Relaxed structures from a DFT study of these cases:
- interstitial He in OsAl (Pm-3m)
- a neutral Al vacancy in OsAl (Pm-3m); reconstructed, with one Os atom moved from its own site to a site of Al
- He trapped at a vacancy of Al in OsAl (Pm-3m)
- a neutral Os vacancy in OsAl (Pm-3m)
- He trapped at a vacancy of Os in OsAl (Pm-3m)
- He migration by the interstitial mechanism in OsAl (Pm-3m)

They can include metastable forms, forms that only their symmetry keeps from distorting, and reference structures, such as a clean host or a free molecule. Many lattices were held, and may come from another functional. Learned potentials proposed many of the starting structures, and made any amorphous part.

A supercell (54 Al, 1 He and 54 Os atoms), relaxed in r2SCAN:
109
Lattice="8.9931 0 8.9931 0 8.9931 8.9931 0 -8.9931 8.9931" pbc="T T T"
Os 0.073 -0.003 3.007
Os 2.992 -0.004 3.442
Al 1.381 -1.615 4.557
Al 1.381 1.609 4.557
Os 2.993 -0.003 5.924
Os 2.993 -3.02 6.016
Os 6.009 -0.003 6.016
Os 2.993 3.013 6.016
Al 1.5 -4.512 7.509
Al 1.487 -1.51 7.491
Al 4.5 -1.51 7.491
Al 1.486 1.503 7.491
Al 4.5 1.503 7.491
Al 1.5 4.505 7.509
Os 0.001 -2.996 9.005
Os 2.993 -3.002 8.998
Os 5.985 -2.996 9.005
Os 2.993 -0.003 8.955
Os 5.992 -0.003 8.998
Os 0.001 2.989 9.005
Os 2.993 2.996 8.998
Os 5.986 2.989 9.005
Al 1.396 -7.399 10.492
Al 1.515 -4.516 10.491
Al 4.472 -4.516 10.492
Al 1.503 -1.494 10.491
Al 4.484 -1.494 10.492
Al 7.506 -1.482 10.492
Al 1.503 1.487 10.492
Al 4.484 1.487 10.492
Al 7.506 1.475 10.492
Al 1.514 4.51 10.492
Al 4.472 4.51 10.492
Al 1.393 7.391 10.493
Os 2.993 -6.076 12
Os 6.02 -5.97 11.99
Os 0.001 -2.996 11.978
Os 2.993 -3.002 11.985
Os 5.985 -2.996 11.979
Os 8.959 -3.031 11.99
Os 2.993 -0.003 12.028
Os 5.992 -0.003 11.985
Os 0.001 2.989 11.978
Os 2.993 2.996 11.985
Os 5.986 2.989 11.978
Os 8.96 3.023 11.989
Os 6.021 5.962 11.99
Os 2.993 6.07 12
Al 4.605 -7.385 13.55
Al 1.5 -4.511 13.475
Al 4.486 -4.512 13.475
Al 7.49 -4.5 13.466
Al 1.487 -1.51 13.492
Al 4.5 -1.51 13.492
Al 7.502 -1.496 13.475
Al 1.487 1.503 13.492
Al 4.5 1.503 13.492
Al 7.502 1.49 13.474
Al 1.5 4.505 13.475
Al 4.486 4.505 13.474
Al 7.49 4.493 13.466
Al 4.605 7.378 13.55
Os 6.021 -5.969 15.021
Os 8.958 -5.969 14.955
Os 2.993 -3.02 14.967
Os 6.021 -3.032 14.955
Os 8.958 -3.031 15.021
Os 6.009 -0.003 14.967
Os 8.97 -0.003 15.009
Os 2.993 3.013 14.967
Os 6.022 3.025 14.955
Os 8.958 3.025 15.021
Os 6.021 5.962 15.021
Os 8.958 5.962 14.955
Os 2.993 -0.003 15.061
Al 1.381 -1.616 16.427
Al 4.606 -1.617 16.426
Al 1.38 1.61 16.426
Al 4.606 1.61 16.426
Al 7.502 -7.503 16.502
Al 4.486 -4.488 16.502
Al 7.49 -4.5 16.51
Al 7.478 -1.496 16.502
Al 7.478 1.49 16.502
Al 4.487 4.481 16.502
Al 7.49 4.493 16.51
Al 7.502 7.497 16.502
Os 2.994 -0.002 17.539
Os 8.96 -5.97 17.987
Os 6.021 -3.031 17.987
Os 2.993 -2.923 17.976
Os 0.074 -0.003 17.976
Os 5.912 -0.003 17.976
Os 8.987 -0.003 17.991
Os 2.993 2.917 17.976
Os 6.02 3.024 17.987
Os 8.959 5.963 17.987
Al 7.49 -4.5 19.485
Al 4.593 -1.604 19.485
Al 7.473 -1.482 19.485
He 2.998 -0.009 19.485
Al 7.473 1.475 19.485
Al 4.592 1.596 19.485
Al 7.49 4.493 19.485
Os 5.913 -0.004 20.993
Os 8.987 -0.003 20.978
Al 7.478 -1.496 22.468
Al 7.478 1.49 22.467
Os 8.97 -0.003 23.96

A supercell (53 Al, 1 He and 54 Os atoms), relaxed in r2SCAN:
108
Lattice="8.9931 0 8.9931 0 8.9931 8.9931 0 -8.9931 8.9931" pbc="T T T"
Os 2.972 0.004 3.021
Os 0.004 2.972 3.021
Os 1.633 1.633 4.371
Al 1.492 -1.535 4.501
Os 0.066 0.067 5.931
Os -0.001 -5.996 5.994
Os 3.002 -2.998 6
Os 2.999 -0.021 6.013
Os 5.985 -0.013 6.008
Os 2.978 2.979 5.994
Al 1.478 -4.483 7.488
Al 1.495 -1.503 7.493
Al 4.5 -1.52 7.514
Al 1.494 1.495 7.518
Al 4.504 1.489 7.502
Al 1.488 4.505 7.503
Os 0.013 -5.997 9.02
Os 2.993 -3.014 9.01
Os 2.999 -0.002 8.991
Os 5.998 0.001 8.989
Os 8.982 -0.011 9.003
Os 2.995 2.995 9.002
Os 5.994 2.992 8.994
Os 0.001 5.999 8.989
Os 2.992 5.994 8.994
Al 1.487 -7.506 10.482
Al 1.481 -4.472 10.472
Al 4.523 -4.471 10.476
Al 1.478 -1.491 10.482
Al 4.509 -1.492 10.481
Al 7.475 -1.517 10.491
Al 1.493 1.494 10.498
Al 4.496 1.496 10.497
Al 7.481 1.488 10.49
Al 1.496 4.496 10.498
Al 4.5 4.5 10.492
Al 1.488 7.481 10.49
He 3.101 -5.892 11.889
Os 0.011 -3.022 11.989
Os 2.996 -2.951 11.987
Os 5.983 -3.01 11.991
Os 8.988 -2.998 11.988
Os 0 0 11.995
Os 2.996 0.003 11.994
Os 5.995 -0.004 11.988
Os 8.975 -0.018 11.992
Os 0.003 2.996 11.994
Os 2.993 2.993 11.997
Os 5.989 2.996 11.991
Os 2.996 5.989 11.991
Os 5.995 5.995 11.993
Al 4.516 -7.506 13.497
Al 1.486 -4.477 13.496
Al 4.527 -4.467 13.5
Al 7.495 -4.481 13.507
Al 1.481 -1.499 13.507
Al 4.511 -1.498 13.507
Al 7.491 -1.501 13.493
Al 1.493 1.493 13.494
Al 4.498 1.495 13.492
Al 7.459 1.493 13.494
Al 1.495 4.498 13.492
Al 4.499 4.5 13.487
Al 7.48 4.505 13.495
Al 4.505 7.48 13.495
Os 5.965 -5.995 14.977
Os 2.998 -3.028 14.976
Os 6.003 -2.99 15.002
Os 8.988 -2.99 14.994
Os 2.997 -0.001 14.987
Os 6.003 -0.005 14.994
Os 2.996 2.996 14.985
Os 5.994 3.002 14.993
Os 8.972 3 15.006
Os 5.999 6 14.99
Os 8.98 5.985 15.001
Al 7.494 -7.484 16.484
Al 4.517 -4.476 16.511
Al 7.494 -4.512 16.487
Al 1.509 -1.499 16.484
Al 4.481 -1.499 16.487
Al 7.508 -1.485 16.471
Al 1.48 1.48 16.483
Al 4.51 1.478 16.481
Al 7.49 1.496 16.486
Al 4.511 4.512 16.483
Al 7.473 4.5 16.507
Al 7.493 7.493 16.489
Os 2.998 2.999 17.938
Os 6.006 -2.987 17.976
Os 8.983 -2.99 17.979
Os 2.996 0.013 18.013
Os 6.003 -0.01 17.979
Os 8.99 -0.003 17.972
Os 5.978 2.993 18.003
Os 8.991 2.999 17.984
Os 6 6 17.984
Al 7.47 -4.478 19.471
Al 4.515 -1.523 19.471
Al 7.496 -1.497 19.5
Al 4.521 1.481 19.465
Al 7.502 1.478 19.475
Al 7.5 4.509 19.475
Os 5.971 0.011 20.983
Os 6.043 2.996 20.98
Al 7.492 -1.501 22.471
Al 7.495 1.481 22.5
Os 8.982 -0.011 23.992

A supercell (54 Al, 1 He and 53 Os atoms), relaxed in r2SCAN:
108
Lattice="8.9931 0 8.9931 0 8.9931 8.9931 0 -8.9931 8.9931" pbc="T T T"
He 0.001 0 0
Os 0.001 -2.984 2.983
Os 0 0.001 3.035
Os 2.985 0 2.984
Os 0 2.984 2.983
Al 1.512 -1.511 4.5
Al 1.513 1.512 4.5
Os 0.001 -6.008 6.01
Os 0.001 -2.994 5.997
Os 0.001 0 6.004
Os 2.994 0 5.997
Os 6.009 0 6.01
Os 0.001 2.994 5.997
Os 0.001 6.009 6.009
Al 1.512 -4.49 7.484
Al 1.501 -1.5 7.498
Al 4.491 -1.512 7.484
Al 1.501 1.501 7.497
Al 4.491 1.512 7.484
Al 1.512 4.49 7.484
Os 0.001 -5.957 8.993
Os 2.987 -6.007 8.993
Os 0.001 -2.991 8.993
Os 2.996 -2.995 8.993
Os 6.008 -2.986 8.993
Os 0.001 0 8.993
Os 2.992 0 8.993
Os 5.957 0 8.993
Os 0.001 2.992 8.993
Os 2.996 2.996 8.993
Os 6.007 2.986 8.993
Os 0.001 5.957 8.993
Os 2.986 6.008 8.993
Al 1.514 -7.48 10.5
Al 1.512 -4.49 10.502
Al 4.497 -4.496 10.48
Al 1.501 -1.5 10.489
Al 4.491 -1.511 10.502
Al 7.48 -1.513 10.501
Al 1.501 1.501 10.489
Al 4.491 1.512 10.502
Al 7.48 1.514 10.5
Al 1.513 4.49 10.502
Al 4.497 4.497 10.48
Al 1.514 7.48 10.501
Os 3.004 -5.99 11.996
Os 5.992 -5.992 11.996
Os 0 -2.993 11.989
Os 3.002 -3.001 11.996
Os 5.99 -3.003 11.996
Os 0.001 0 11.982
Os 2.994 0.001 11.989
Os 6.01 0.001 11.977
Os 0 2.994 11.989
Os 3.002 3.001 11.996
Os 5.99 3.003 11.996
Os 3.004 5.99 11.996
Os 5.993 5.992 11.996
Al 4.497 -7.506 13.49
Al 1.488 -4.496 13.489
Al 4.497 -4.497 13.489
Al 7.506 -4.496 13.49
Al 1.512 -1.512 13.486
Al 4.497 -1.487 13.49
Al 7.482 -1.512 13.493
Al 1.512 1.512 13.486
Al 4.497 1.487 13.49
Al 7.481 1.512 13.494
Al 1.488 4.497 13.489
Al 4.497 4.497 13.49
Al 7.507 4.497 13.489
Al 4.497 7.506 13.49
Os 3.002 -5.992 14.983
Os 5.99 -5.99 14.984
Os 3.004 -3.003 14.983
Os 5.992 -3.001 14.983
Os 0.001 0 14.951
Os 2.985 0 15.003
Os 6 0 14.99
Os 3.004 3.004 14.983
Os 5.992 3.002 14.983
Os 3.002 5.992 14.983
Os 5.99 5.99 14.983
Al 7.481 -7.48 16.479
Al 4.497 -4.496 16.5
Al 7.482 -4.49 16.477
Al 1.514 -1.513 16.479
Al 4.503 -1.512 16.477
Al 7.493 -1.5 16.491
Al 1.514 1.514 16.479
Al 4.503 1.512 16.477
Al 7.493 1.501 16.491
Al 4.497 4.497 16.5
Al 7.482 4.491 16.477
Al 7.481 7.48 16.479
Os 5.998 -2.995 17.986
Os 3.037 0 17.986
Os 6.002 0 17.986
Os 5.998 2.996 17.986
Al 7.482 -4.49 19.495
Al 4.504 -1.512 19.495
Al 7.493 -1.5 19.482
Al 4.503 1.512 19.495
Al 7.493 1.501 19.482
Al 7.482 4.49 19.495
Os 6 0.001 20.982
Al 7.482 -1.511 22.479
Al 7.482 1.512 22.48
